First-principles data

Q: What does r²SCAN give for HfTaNiP (P21/m)?
A: The average partial charge on hafnium by Bader partitioning is 1.53 e, the average partial charge on tantalum by Bader partitioning is 1.10 e, the average partial charge on nickel by Bader partitioning is -1.10 e and the average partial charge on phosphorus by Bader partitioning is -1.53 e.

Q: What does r²SCAN give for Ba₂Ca(HPO₄)₂(H₂PO₄)₂ (P2₁/c)?
A: The Pugh's ductility index (B/G) is 2.19, the longitudinal elastic wave velocity (vl) is 5.19 km s⁻¹, the transverse wave speed cT is 2.77 km s⁻¹, the mean acoustic wave velocity is 3.09 km s⁻¹, the Debye temperature TD is 405 K and the theoretical minimum κL is 1.2 W m-1 K-1.

Q: What does r2SCAN+rVV10 give for CdBeBr₄ (P4̄2c)?
A: The average partial charge on cadmium by Bader partitioning is 1.03 e, the average partial charge on beryllium by Bader partitioning is 1.69 e and the average partial charge on bromine by Bader partitioning is -0.68 e.

Q: What does r2SCAN+U give for Li₂Mn₂OF₆ (P1̄)?
A: The conduction-band density-of-states effective mass is 13 m0, the conduction band effective density of states Nc at 300 K is 1.2e+21 cm^-3, the gap to the next-higher conduction band in the same spin channel is 0.26 eV, the exchange splitting between the conduction band minima of the two spin channels is 2.05 eV, the effective mass of holes is 13 m0 and the hole density-of-states effective mass is 8.4 m0.

Task: estimate the r2SCAN+rVV10 result for Cs₃Rb₂AgCl₆ (C2/m).
Answer: principal EFG component Vzz at the Rb site 3.52 ×10²¹ V/m², η of the EFG at Rb 0.01, Rb quadrupolar coupling constant CQ (absolute value) 11.4 MHz, highest Rb NQR frequency 5.68 MHz, principal EFG component Vzz at the Ag site 3.36 ×10²¹ V/m² and η of the EFG at Ag 0.16

Q: What does r²SCAN give for MgIrCuZn (F4̄3m)?
A: The formation energy is -0.22 eV atom⁻¹.

Q: What does r²SCAN give for Ti₂VRh₉ (P4/mmm)?
A: The width of the photon-energy range with hyperbolic dispersion is 0.00 eV and the average imaginary part of the interband relative permittivity (800–2500 nm) is 51.

Task: estimate the r2SCAN+U result for Ac₂CoMnO₆ (Fm3̄m).
Answer: T_Curie 352 K, mean-field estimate of the ordering temperature 527 K, TCW 527 K, spin-wave bandwidth 206 meV, spin-wave stiffness coefficient 170 meV Å² and exchange stiffness 3.3 pJ/m

Q: What does r²SCAN give for MgNi2Sn4 (R-3m)?
A: The average Bader volume of Mg is 7.1 Å³, the average Bader volume of Ni is 16.3 Å³ and the average Bader volume of Sn is 25.9 Å³.

Q: What does r²SCAN give for NiRhSn4 (P4/mmm)?
A: The calculated band gap including spin-orbit coupling is 0.00 eV.

Q: What does r2SCAN+rVV10 give for Fr₂OsO₃ (P6₃/mmc)?
A: The Os 5d orbital occupancy per atom is 5.7, the Os 5d-band center vs. VBM (occupied states) is -3.72 eV, the O 2p orbital occupancy per atom is 4.9 and the O 2p-band center vs. VBM (occupied states) is -4.28 eV.

Q: What does r²SCAN give for Rh2TiAl (Fm-3m)?
A: The Rh 4d projected DOS at the Fermi level (states/eV per Rh atom) is 0.77, the Ti 3d projected DOS at the Fermi level (states/eV per Ti atom) is 0.85 and the Al 3p projected DOS at the Fermi level (states/eV per Al atom) is 0.32.

Task: estimate the r2SCAN+rVV10 result for Ca₂LaBiN (P4/mmm).
Answer: average partial charge on calcium by Bader partitioning 1.33 e, average partial charge on lanthanum by Bader partitioning 1.36 e, average partial charge on bismuth by Bader partitioning -2.05 e and average partial charge on nitrogen by Bader partitioning -1.97 e

Q: What does r²SCAN give for KSr₂TaO₅ (Immm)?
A: The bulk modulus B0 is 106 GPa.

Task: estimate the GW (G0W0 from HSE06) result for B₆C (R3̄m).
Answer: calculated E_gap 0.36 eV

Task: estimate the r²SCAN result for SrLaON (P4/mmm).
Answer: energy offset between the first and second valence bands 0.00 eV

Task: estimate the r²SCAN result for VCrIrAl (F-43m).
Answer: volume per atom 13.4 Å^3/atom

Task: estimate the r2SCAN+rVV10 result for C₁₀H₆OS₂ (P2₁2₁2₁).
Answer: principal EFG component Vzz at the O site 14.6 ×10²¹ V/m², η of the EFG at O 0.41, O quadrupolar coupling constant CQ (absolute value) 9.02 MHz and highest O NQR frequency 2.62 MHz

Task: estimate the r²SCAN result for CoNiB (Fdd2).
Answer: principal EFG component Vzz at the Co site 2.83 ×10²¹ V/m², η of the EFG at Co 0.75, Co quadrupolar coupling constant CQ (absolute value) 28.8 MHz, highest Co NQR frequency 5.79 MHz, principal EFG component Vzz at the Ni site -1.06 ×10²¹ V/m² and η of the EFG at Ni 0.93

Task: estimate the r2SCAN+rVV10 result for C₁₈H₂₂Br₄Hg₂S₂ (P1̄).
Answer: modulus of rigidity 4.2 GPa, tensile modulus 11.5 GPa, Poisson's ratio 0.36, ρ_calc 2.93 g/cm3, bulk modulus −V(∂P/∂V) 12.8 GPa and Ranganathan–Ostoja-Starzewski anisotropy index 4.5

Q: What does r²SCAN give for Zr₂Co₃ (Fdd2)?
A: The Zr 4d orbital occupancy per atom is 3.1, the EF-referenced center of mass of the occupied Zr 4d partial DOS is -2.26 eV, the Co 3d orbital occupancy per atom is 7.8 and the EF-referenced center of mass of the occupied Co 3d partial DOS is -2.38 eV.

Task: estimate the r²SCAN result for Li₂NdReN₄ (Pmn2₁) (remark: 4f levels left out).
Answer: distance to the convex hull 0.0 meV atom⁻¹, ρ_calc 6.54 g/cm3 and DFT+SOC formation energy -0.913 eV atom⁻¹

Task: estimate the r²SCAN result for NaGaS3 (P21).
Answer: principal EFG component Vzz at the Na site 0.88 ×10²¹ V/m², η of the EFG at Na 0.36, Na quadrupolar coupling constant CQ (absolute value) 2.21 MHz, highest Na NQR frequency 1.13 MHz, principal EFG component Vzz at the Ga site -2.50 ×10²¹ V/m² and η of the EFG at Ga 0.22

Task: estimate the r2SCAN shifted to the HSE06 gap result for Sr₃CaRe₂N₆ (P3̄m1).
Answer: RI (long-wavelength limit) 2.26, ε∞ 5.11, 589 nm refractive index 2.37, long-wavelength birefringence 0.125, birefringence at a wavelength of 589 nm 0.112 and Abbe no. 15

Task: estimate the r²SCAN result for Y8C3OS4 (R-3m) (remark: metallic, and in good metals electrons carry most of the heat).
Answer: Pugh's ductility index (B/G) 1.41, longitudinal elastic wave velocity (vl) 6.64 km s⁻¹, transverse wave speed cT 4.01 km s⁻¹, mean acoustic wave velocity 4.43 km s⁻¹, Debye temperature TD 498 K and theoretical minimum κL 1.2 W m-1 K-1

Q: What does r²SCAN give for Ba₂Au₆AlGe (Immm)?
A: The width of the photon-energy range with hyperbolic dispersion is 0.00 eV and the average imaginary part of the interband relative permittivity (800–2500 nm) is 29.

Q: What does r²SCAN give for Zr6BSb2 (P-62m)?
A: The imaginary part of the interband dielectric function at 0.5 eV is 35, the imaginary part of the interband dielectric function at 0.75 eV is 33, the imaginary part of the interband dielectric function at 1 eV is 33, the imaginary part of the interband dielectric function at 1.25 eV is 37, the imaginary part of the interband dielectric function at 1.5 eV is 31 and the imaginary part of the interband dielectric function at 2 eV is 21.

Q: What does r²SCAN give for Ni3Si4 (R-3m)?
A: The formation energy is -0.37 eV atom⁻¹.

Task: estimate the r2SCAN+rVV10 result for Rb₄OsN₃ (P1̄).
Answer: volume per atom 24.5 Å^3/atom

Task: estimate the r²SCAN result for LaPd₂BiAs (P4/nmm).
Answer: calculated band gap including spin-orbit coupling 0.00 eV

Task: estimate the r²SCAN result for K₃ReClF₆ (P4/mbm).
Answer: principal EFG component Vzz at the Re site 6.19 ×10²¹ V/m², η of the EFG at Re 0.42, Re quadrupolar coupling constant CQ (absolute value) 290 MHz, highest Re NQR frequency 84.3 MHz, principal EFG component Vzz at the Cl site 0.91 ×10²¹ V/m² and η of the EFG at Cl 0.00

Q: What does r²SCAN give for Y₂CoNiSn₄ (Pm)?
A: The bulk modulus B0 is 82 GPa.